First-principles data

Al/F co-substituted rutile TiO$_{2}$ (1 Ti-site Al and 1 O-site F per 8 f.u.), energetically preferred among sampled configurations, (110) thin film coherent with SnO$_{2}$, P1 structure, axes a ≤ b of the rutile parent cell; DFT-PBEsol (remark: not checked against measurements); lattice constant a: 4.575 Å; lattice constant b: 4.600 Å; lattice constant c: 3.212 Å; volume per formula unit: 33.72 Å³; largest deviation of a cell angle from 90°: 3.6 degrees
wurtzite AlN with B on 6.25% of the cation sites, stress-free, one quasi-random Al45B3N48 cell, uniform polarization reversal through the layered hexagonal structure; r2SCAN+rVV10 (remark: not checked against measurements); switching barrier: 264.8 meV per formula unit; energy of the reversed state relative to the start, with the dopants left in place: 0.0 meV per formula unit
gaseous Si(CH2SiMe3)F3⁺, doublet, cation of: trifluoro(trimethylsilylmethyl)silane; ωB97X-D3(BJ); Hirshfeld charge on the central Si atom: 0.62 e; Hirshfeld charge on the trimethylsilylmethyl ligand: 0.88 e; least positive Hirshfeld charge on one F atom: -0.17 e; most positive Hirshfeld charge on one F atom: -0.16 e; Hirshfeld spin population on the central Si atom: 0.00; Hirshfeld spin population on the trimethylsilylmethyl ligand: 1
Ti(NH$_{3}$)Cl$_{3}$* → Ti(NH$_{3}$)Cl$_{2}$* + Cl* on N/Ti-terminated TiN(100); harmonic transition-state theory on RPBE//rev-vdW-DF2; log10 of the forward rate constant in s⁻¹ (200 °C): 6.0; log10 of the forward rate constant in s⁻¹ (300 °C): 7.3; log10 of the forward rate constant in s⁻¹ (400 °C): 8.3
W(C$_{2}$H$_{4}$)Cl$_{4}$(a) → WCl$_{4}$(a) + C$_{2}$H$_{4}$(a) on the tungsten (110) surface; rev-vdW-DF2 (remark: this method missed its lab check); activation barrier from the adsorbed reactant: 0.63 eV
a-Ta$_{2}$O$_{5}$ (4.7 OH/nm²), reaction O-H* + Hf(NMe2)4 → O-Hf(NMe2)3* + HNMe2 (Hf(NMe2)4 = tetrakis(dimethylamido)hafnium) at a full inhibitor layer of trimethoxy(propyl)silane (bound by Si(nPr)(OMe)3 + H* → SiC5H13O2* + CH4O; 1.6 per nm²), less one molecule per cell,, 1.27 nm² periodic slab, gas held at 10 Pa; transition-state theory on ωB97M-V//r2SCAN+rVV10 (remark: not checked against measurements; one patch of a glass that a learned potential made; the slab has a lower form; with estimated vibrations); Arrhenius activation energy of desorption of the gaseous product (250 °C): 0.80 eV; log10 of the rate constant of desorption of the gaseous product in s⁻¹ (250 °C): 10.6
amorphous InGaZnO4 (cooled at 270 K/ps), O atom (bonded to 2 In and 1 Zn; to 2 In, 1 Ga and 1 Zn without the defect; 2.49 Å from the defect) at an O vacancy holding one H (charge +1; as H on metal; the missing O was bonded to 1 In and 2 Ga; nearest metals Ga at 1.8 Å, Ga at 2.0 Å, In at 2.5 Å, In at 3.2 Å and Zn at 3.2 Å); HSE06 on r2SCAN geometries (remark: such values missed their lab check; a learned potential made the glass; includes a lasting rearrangement of the glass); quadrupole coupling C_Q of ¹⁷O: 6.11 MHz
A15 Mo$_{3}$Ge, (111)-oriented single crystal, current in the (111) plane at 90° to [10-1], completely diffuse boundary scattering at the surfaces; r2SCAN + a Boltzmann size-effect model (remark: not checked against measurements; its bulk resistivity comes from a calculation that missed its lab check); thin-film resistivity at 295 K (5 nm thick): 23.4 μΩ cm; thin-film resistivity at 295 K (10 nm thick): 19.2 μΩ cm; thin-film resistivity at 295 K (20 nm thick): 17.1 μΩ cm
neutral Sc atom interacting with a neutral Mn atom in vacuum, lowest-energy state found, zero impact parameter, as a function of c.m. collision energy; scalar-relativistic r2SCAN (remark: not checked against measurements); distance of closest approach (at 1000 eV): 0.4994 Å; distance of closest approach (at 3000 eV): 0.3338 Å
the gas-phase dissociation C2F5CH2OH⁺ → C2F5 + CH2OH⁺, parent molecule: 2,2,3,3,3-pentafluoro-1-propanol; ωB97M-V//ωB97X-D3(BJ) (remark: not checked against measurements); dissociation energy at 0 K: 0.60 eV
reaction (Cp)* → cyclo[CCHCHCHCH]* + H* on Si-terminated CoSi2(111) precovered with 16.1 Si per nm², slab cell with a surface area of 1.12 nm²; harmonic transition-state theory on RPBE//rev-vdW-DF2 (remark: the barrier may be too high, as the path starts above the reactants' lowest state); log10 of the forward rate constant in s⁻¹ (200 °C): 0.8; log10 of the forward rate constant in s⁻¹ (300 °C): 3.1; log10 of the forward rate constant in s⁻¹ (400 °C): 4.8; log10 of the backward rate constant in s⁻¹ (300 °C, per site at unit coverages): 3.3
dissociation of SiIOC(CH$_{3}$)(CHC(CH$_{3}$)(O))* into acac* and SiI* on Si-terminated RhSi(011) (MnP structure, b < a < c setting), acac: acetylacetonate; r2SCAN+rVV10//rev-vdW-DF2 (remark: not checked against measurements); reaction energy (each species adsorbed separately): 1.04 eV
a-SiO$_{2}$ (4.1 OH/nm²), MoF6 adsorbed on a full inhibitor layer of butylphosphonic acid (bound by BuPO3H2 + OH* → PC4H10O3* + H2O; 3.4 per nm²), in-plane cell area 1.45 nm²; transition-state theory on HSE06-D3(BJ)//r2SCAN+rVV10 (remark: not checked against measurements; one patch of a glass that a learned potential made; the slab has a lower form; with estimated vibrations); Arrhenius activation energy of molecular desorption (400 °C): 0.44 eV; log10 of the rate constant of molecular desorption in s⁻¹ (250 °C): 11.9; log10 of the rate constant of molecular desorption in s⁻¹ (400 °C): 12.9
vanadium on W's site in free-standing monolayer WSe2 (2H) under 2% biaxial tension; rev-vdW-DF2 (remark: such values missed their lab check); transition level above valence band (0/-1): 0.46 eV; transition level below conduction band (0/-1): 0.91 eV; transition level relative to the vacuum level (0/-1): -4.95 eV
non-crystalline In–Ga–Zn oxide with [In]:[Ga]:[Zn] = 5:1:6, O atom (bonded to 3 In and 1 Zn; to 2 In and 2 Zn without the defect; 2.06 Å from the defect) at an O vacancy holding one H (charge -1; as H on metal; the missing O was bonded to 1 In, 1 Ga and 1 Zn; nearest metals Ga at 1.6 Å, In at 2.2 Å, Zn at 2.9 Å, In at 3.3 Å and In at 3.5 Å); DFT-r2SCAN (remark: not checked against measurements; a learned potential made the glass; it may ionize in a larger cell; metals trap two of the electrons, and in HSE06 such forms are almost never as stable as charge +1; without the cell's charged background, about 0.2 eV higher per unit of positive charge; with the core hole its sign may differ); initial-state O 1s binding-energy shift (relative to its element's mean in the defect-free film): -0.33 eV; initial-state O 1s binding-energy shift (relative to the same atom without the defect): -0.22 eV
the gas-phase reaction Co(EtCp)2 → Co(cyclo[C(CH2)CHCHCHCH])(EtCp) + CH3; a collision-limit estimate on ωB97M-V//PBE0-D3(BJ) with Lindemann falloff (remark: not checked against measurements; a ground state's spin is unsure); log10 of an upper bound on the rate constant in s⁻¹ (300 °C, in 100 Pa of N2): -8.6
amorphous Al2O3 with 7.2 OH per nm², reaction O-H* + MoO2Cl2 → O-MoO2Cl* + HCl at a full inhibitor layer of CF3COOH (bound by CF3COOH + OH* → C2O2F3* + H2O; 3.6 per nm²), less one molecule per cell,, 1.11 nm² cell, gas at 10 Pa; transition-state theory on ωB97M-V//r2SCAN+rVV10 (remark: not checked against measurements; one patch of a glass that a learned potential made; the slab has a lower form; with estimated vibrations); Arrhenius activation energy of the reaction from the adsorbed state (400 °C): 0.76 eV; log10 of the rate constant of the reaction from the adsorbed state in s⁻¹ (400 °C): 7.5; log10 of the reverse rate constant in s⁻¹ (400 °C): 9.3; log10 of the rate constant of desorption of the gaseous product in s⁻¹ (400 °C): 13.1; log10 of the reaction probability per collision (400 °C): -2.6
gaseous SiPhF3, name: trifluoro(phenyl)silane; binary-encounter-Bethe (BEB) theory on Hartree-Fock orbitals with an ωB97M-V threshold (remark: not checked against measurements); total electron-impact ionization cross section at 10 eV: 0.0492 Å²; total electron-impact ionization cross section at 12 eV: 0.657 Å²; total electron-impact ionization cross section at 15 eV: 1.69 Å²; total electron-impact ionization cross section at 20 eV: 4.16 Å²; total electron-impact ionization cross section at 30 eV: 9.26 Å²; total electron-impact ionization cross section at 50 eV: 14.3 Å²
amorphous indium zinc oxide with an atomic In:Zn ratio of 1:3, O atom (bonded to 1 In and 3 Zn; 3.98 Å from the defect) at interstitial H (charge -1; as a hydroxyl; nearest metals Zn at 2.6 Å, In at 2.7 Å, In at 2.8 Å, Zn at 2.9 Å and Zn at 2.9 Å); LAK on r2SCAN geometries (remark: such values missed their lab check; a learned potential made the glass; it may ionize in a larger cell; metals trap two of the electrons, and in HSE06 such forms are almost never as stable as charge +1); quadrupole coupling C_Q of ¹⁷O: -1.75 MHz
hafnium zirconate (#4), Al in an interstitial position, atomically ordered alloy; r2SCAN with HSE06 band edges + a polaron self-interaction correction (remark: a lower state may be missing; a charge may not be stable; the host's gap may be too narrow); transition level above valence band (+3/+2): 4.45 eV; transition level below conduction band (+3/+2): 1.26 eV
Al,Sc-codoped t-HfO$_{2}$ (P42/nmc) with 6.25% Al and 6.25% Sc on the cation sublattice and 3.12% of O sites vacant for charge compensation, fully relaxed, single Hf$_{28}$Al$_{2}$Sc$_{2}$O$_{62}$ SQS; r2SCAN+rVV10 (remark: not checked against measurements; the tetragonal cell is distorted, and is tetragonal only on average); shortest edge of the pseudocubic cell: 5.043 Å; middle edge of the pseudocubic cell: 5.061 Å; longest edge of the pseudocubic cell: 5.129 Å
product complex of the gas-phase reaction Si(CH3)2(N(CH3)2)2 + Si(O)(OSiH3)3 → Si(CH3)2(N(CH3)2)(N(CH2)(CH3)) + Si(OH)(OSiH3)3, doublet; second reactant: a molecular model of a non-bridging oxygen, which is an Si-O radical; surface modeled: silica; ωB97X-D3(BJ); C-H distance (bond that the reaction breaks): 2.44 Å; C-H Mayer bond order (bond that the reaction breaks): 0.00; O-H distance (bond that the reaction forms): 0.98 Å; O-H Mayer bond order (bond that the reaction forms): 0.88
clean Ir(111) surface, surface Ir atom (bonded to 9 Ir, and to Cl of the adsorbate; level with the adsorbate-free surface's top heavy atom; one of 4 alike) beside the adsorbed product of the step TaCl5 → TaCl4* + Cl*, adsorbate coverage of 0.98 per nm²; r2SCAN ΔSCF on r2SCAN+rVV10 geometries (remark: its lab check passed, but had no case like this; the product may have lower forms); core-level Ir 4f7/2 binding energy (from the Fermi level, calibrated to one measured line): 60.43 eV; core-level Ir 4f7/2 binding-energy shift (relative to the substrate's own line): -0.38 eV; initial-state part of the Ir 4f7/2 shift (relative to the substrate's own line): -0.37 eV; final-state (screening) part of the Ir 4f7/2 shift (relative to the substrate's own line): -0.01 eV
gas-phase DEA reaction e⁻ + Co$_{2}$(CO)$_{8}$ → Co(CO)$_{4}$⁻ + Co(CO)$_{4}$; ωB97M-V//ωB97X-D3(BJ) (remark: not checked against measurements); thermochemical threshold energy at 0 K: -1.69 eV
ZnF$_{2}$ (110) surface, reaction Zn* + F* + Si(CH3)3(OCH3)(g) → Zn(OCH3)* + SiF(CH3)3(g) at a top Zn atom (originally bonded to 5 F), 1.65 nm² slab cell; ωB97M-V//r2SCAN+rVV10 (remark: not checked against measurements); reaction energy of the ligand's uptake: -0.52 eV
the gas-phase dissociation PCl2(OtBu)⁻ → PCl(OtBu)⁻ + Cl; ωB97M-V//ωB97X-D3(BJ) (remark: not checked against measurements); dissociation energy at 0 K: 3.33 eV
rhombohedral barium metatitanate, Ga on the Ba site; DFT-r2SCAN; distance from the Ga atom to its nearest neighbour, O (charge +1): 1.91 Å; displacement of the Ga atom from the lattice site (charge +1): 1.28 Å; distance from the Ga atom to its nearest neighbour, O (charge -1): 2.51 Å; displacement of the Ga atom from the lattice site (charge -1): 0.32 Å
amorphous indium gallium oxide with an atomic In:Ga ratio of 1:1, O atom (bonded to 1 In and 2 Ga at 1.84 to 2.23 Å), quenched, defect-free, sample ID 3; r2SCAN with semicore states (remark: such values missed their lab check; a learned potential made the glass); quadrupole coupling C_Q of ¹⁷O: 5.36 MHz
bare Mo(110), reaction ZnEt2 → ZnEt* + Et* (ZnEt2 = diethylzinc) at a full inhibitor layer of aniline (bound by aniline → C6H6N* + ½ H2; 2.6 per nm²), less one molecule per cell,, 1.54 nm² cell; optB88-vdW//r2SCAN+rVV10 (remark: not checked against measurements); reaction energy (from the separated reactants to the adsorbed products): -2.02 eV
gaseous tBuNHNH2, name: tert-butylhydrazine; ωB97X-D3(BJ); zero-point energy: 4.541 eV
an interstitial O2 molecule in amorphous In2O3, at a site beside a void where it rests at charge 0 as a triplet O2 molecule, with O bonded to In at 2.62 Å, In at 2.64 Å, and O bonded to no metal; DD-PBE0 (remark: a learned potential made the glass; not checked against measurements, and a related check on crystals missed; one site in one model); transition level below conduction band (0/-2): 0.49 eV; transition level below conduction band (0/-1): 0.71 eV; transition level below conduction band (-1/-2): 0.26 eV
AlN(10-10), with one NH2 on each top Al and one H on each top N, band of the Al-N stretch of NH2 bonded to Al and Hf (one mode per cell) at the reacting site after the step N-H* + HfCl4 → N-HfCl3* + HCl, 0.9 nm² cell; HSE06-D3(BJ) (remark: the product may have lower forms); mean length of the stretching bonds: 1.898 Å